amorphous mixed oxide of indium, gallium and zinc in the atomic proportions 4:1:1, O atom (bonded to 4 In; 3.62 Å from the defect) at interstitial H (charge -1; as a hydroxyl; nearest metals Ga at 2.4 Å, In at 2.6 Å, In at 2.7 Å, In at 2.8 Å and In at 3.2 Å)
functional: HSE06 on r²SCAN geometries
remark: such values missed their lab check; a learned potential made the glass; metals trap two of the electrons, and in HSE06 such forms are almost never as stable as charge +1; includes a lasting rearrangement of the glass
¹⁷O quadrupole coupling constant (C_Q): -2.35 MHz

amorphous In-Ga-Zn oxide (In:Ga:Zn = 1:1:4), O atom (bonded to 1 In, 2 Ga and 1 Zn; 3.01 Å from the defect) at an O vacancy holding one H (charge +1; as H on metal; the missing O was bonded to 1 Ga and 3 Zn; nearest metals Ga at 1.7 Å, Zn at 1.9 Å, Zn at 2.5 Å, Zn at 2.6 Å and Zn at 3.2 Å)
functional: HSE06 on r²SCAN geometries
remark: such values missed their lab check; a learned potential made the glass; includes a lasting rearrangement of the glass
¹⁷O quadrupole coupling constant (C_Q): 1.52 MHz

am-InGaZnO4, O atom (bonded to 1 In, 1 Ga and 1 Zn; 3.28 Å from the defect) at an O vacancy holding one H (charge +1; as H on metal; the missing O was bonded to 1 In, 2 Ga and 1 Zn; nearest metals Ga at 1.9 Å, Zn at 2.1 Å, In at 2.3 Å, Ga at 2.5 Å and Ga at 2.9 Å)
functional: LAK on r²SCAN geometries
remark: such values missed their lab check; a learned potential made the glass; the sign means little, as η is near 1
¹⁷O quadrupole coupling constant (C_Q): -4.30 MHz

amorphous In-Ga-Zn oxide (In:Ga:Zn = 2:1:1), O atom (bonded to 1 In and 2 Zn; 3.70 Å from the defect) at an O vacancy holding one H (charge +1; as H on metal; the missing O was bonded to 3 In and 1 Zn; nearest metals In at 1.9 Å, In at 2.5 Å, Zn at 2.6 Å, In at 2.7 Å and In at 3.3 Å)
functional: HSE06 on r²SCAN geometries
remark: such values missed their lab check; a learned potential made the glass; includes a lasting rearrangement of the glass
¹⁷O quadrupole coupling constant (C_Q): 4.20 MHz

amorphous indium zinc oxide with an atomic In:Zn ratio of 5:1, O atom (bonded to 2 In and 2 Zn; 3.98 Å from the defect) at interstitial H (charge +1; as a hydroxyl; nearest metals In at 2.6 Å, In at 2.7 Å, In at 2.9 Å, In at 3.0 Å and In at 3.2 Å)
functional: LAK on r²SCAN geometries
remark: such values missed their lab check; a learned potential made the glass
¹⁷O quadrupole coupling constant (C_Q): 2.29 MHz

amorphous Ga-Zn oxide (Ga:Zn = 1:5), O atom (bonded to 1 Ga and 3 Zn at 1.93 to 2.17 Å), defect-free, quenched sample 1
functional: HSE06 on r²SCAN geometries
remark: such values missed their lab check; a learned potential made the glass
¹⁷O quadrupole coupling constant (C_Q): 3.17 MHz

amorphous indium gallium oxide with an atomic In:Ga ratio of 3:1, O atom (bonded to 3 In; 3.88 Å from the defect) at an O vacancy (charge 0; the missing O was bonded to 4 In; nearest metals In at 1.8 Å, In at 2.2 Å, In at 2.3 Å, In at 2.4 Å and Ga at 3.6 Å)
functional: r2SCAN
remark: such values missed their lab check; a learned potential made the glass; the sign means little, as η is near 1
¹⁷O quadrupole coupling constant (C_Q): -3.73 MHz
asymmetry parameter of the nuclear quadrupole interaction: 0.90

amorphous In-Ga-Zn oxide (In:Ga:Zn = 3:1:1), O atom (bonded to 1 In and 2 Ga; 3.60 Å from the defect) at interstitial H (charge -1; as a hydroxyl; nearest metals In at 2.7 Å, In at 2.7 Å, In at 3.0 Å, In at 3.3 Å and In at 3.5 Å)
functional: r2SCAN
remark: such values missed their lab check; a learned potential made the glass; it may ionize in a larger cell; metals trap two of the electrons, and in HSE06 such forms are almost never as stable as charge +1
¹⁷O quadrupole coupling constant (C_Q): 4.67 MHz
asymmetry parameter of the nuclear quadrupole interaction: 0.52

amorphous mixed oxide of indium, gallium and zinc in the atomic proportions 5:1:6, O atom (bonded to 2 In and 1 Zn; 2.91 Å from the defect) at interstitial H (charge -1; as a hydroxyl; nearest metals Zn at 2.3 Å, Zn at 2.4 Å, In at 2.7 Å, In at 2.7 Å and In at 3.1 Å)
functional: HSE06 on r²SCAN geometries
remark: such values missed their lab check; a learned potential made the glass; metals trap two of the electrons, and in HSE06 such forms are almost never as stable as charge +1; includes a lasting rearrangement of the glass
¹⁷O quadrupole coupling constant (C_Q): -5.42 MHz

amorphous mixed oxide of indium, gallium and zinc in the atomic proportions 3:1:2, O atom (bonded to 1 In and 2 Ga; 3.09 Å from the defect) at interstitial H (charge -1; as H on metal; nearest metals In at 1.7 Å, In at 3.1 Å, In at 3.3 Å, Ga at 3.6 Å and Zn at 3.7 Å)
functional: r2SCAN
remark: such values missed their lab check; a learned potential made the glass; usually not the lowest form at this charge
¹⁷O quadrupole coupling constant (C_Q): 5.17 MHz
asymmetry parameter of the nuclear quadrupole interaction: 0.16

amorphous mixed oxide of indium, gallium and zinc in the atomic proportions 4:2:3, O atom (bonded to 1 In, 1 Ga and 1 Zn; 2.92 Å from the defect) at an O vacancy (charge +2; the missing O was bonded to 2 In, 1 Ga and 1 Zn; nearest metals Ga at 2.0 Å, In at 2.1 Å, In at 2.5 Å, Zn at 2.6 Å and Zn at 3.2 Å)
functional: LAK on r²SCAN geometries
remark: such values missed their lab check; a learned potential made the glass
¹⁷O quadrupole coupling constant (C_Q): 4.32 MHz

amorphous gallium zinc oxide with an atomic Ga:Zn ratio of 5:1, O atom (bonded to 3 Ga; 2.61 Å from the defect) at an O vacancy holding one H (charge -1; as H on metal; the missing O was bonded to 2 Ga and 1 Zn; nearest metals Ga at 1.2 Å, Ga at 1.8 Å, Zn at 2.5 Å, Ga at 3.3 Å and Ga at 3.3 Å)
functional: LAK on r²SCAN geometries
remark: such values missed their lab check; a learned potential made the glass; metals trap two of the electrons, and in HSE06 such forms are almost never as stable as charge +1
¹⁷O quadrupole coupling constant (C_Q): 4.87 MHz

amorphous indium zinc oxide with an atomic In:Zn ratio of 1:2, O atom (bonded to 1 In and 2 Zn; 2.59 Å from the defect) at interstitial H (charge -1; as H on metal; nearest metals Zn at 1.7 Å, Zn at 1.8 Å, In at 2.1 Å, Zn at 3.1 Å and Zn at 3.7 Å)
functional: LAK on r²SCAN geometries
remark: such values missed their lab check; a learned potential made the glass; usually not the lowest form at this charge; the sign means little, as η is near 1
¹⁷O quadrupole coupling constant (C_Q): -4.26 MHz

amorphous mixed oxide of indium, gallium and zinc in the atomic proportions 5:1:3, O atom (bonded to 1 In, 1 Ga and 1 Zn; 3.92 Å from the defect) at interstitial H (charge +1; as a hydroxyl; nearest metals Ga at 2.4 Å, Zn at 2.5 Å, Zn at 2.6 Å, Zn at 3.1 Å and Ga at 3.2 Å)
functional: LAK on r²SCAN geometries
remark: such values missed their lab check; a learned potential made the glass; includes a lasting rearrangement of the glass
¹⁷O quadrupole coupling constant (C_Q): 4.57 MHz

am-In2O3, O atom (bonded to 4 In at 2.07 to 2.33 Å), defect-free, melt-quenched sample 4
functional: r2SCAN
remark: such values missed their lab check; a learned potential made the glass
¹⁷O quadrupole coupling constant (C_Q): 1.49 MHz
asymmetry parameter of the nuclear quadrupole interaction: 0.89

amorphous indium zinc oxide with an atomic In:Zn ratio of 1:5, O atom (bonded to 4 Zn; 2.57 Å from the defect) at an O vacancy holding one H (charge +1; as H on metal; the missing O was bonded to 4 Zn; nearest metals Zn at 1.8 Å, Zn at 1.8 Å, Zn at 2.4 Å, Zn at 2.9 Å and Zn at 3.1 Å)
functional: LAK on r²SCAN geometries
remark: such values missed their lab check; a learned potential made the glass
¹⁷O quadrupole coupling constant (C_Q): 2.58 MHz